crystal; space group; case; method; remark; electron band mass [mₑ]; experiment
K₂SnBrClI₄; I4mm, tetragonal; -; PBEsol; doubtful: the gap is so narrow that the bands may be inverted; 0.21; -
Mg2Zn2Se3Te; Cm; -; PBE; -; 0.14; -
CuGaI₄; I4̄, tetragonal; -; PBEsol; doubtful; 0.80; -
ordered Ga₀.₇₅Al₀.₂₅N; Pm, monoclinic; -3% biaxial strain in the (001) plane; revTPSS; -; 0.20; -
beta-Si3N4; P63/m; +3% biaxial strain in the (11-20) plane, other dimensions held; GFN1-xTB (tight binding); -; 1.37; Si3N4 (amorphous): electron mass = 0.5 m_e (film, approximate value)
orthorhombic BTO; -; -1.5% biaxial strain in the (010) plane; LDA; -; 0.63; unstrained BaTiO3 (P4mm): electron mass = 6.5 m_e
InGa₂AlO₆; R3, rhombohedral; -; RPBE+D3; -; 0.23; -
BiSbTe₃; -; 2D sheet, -1.5% biaxial strain in its plane; PBE+D3(BJ); -; 0.10; -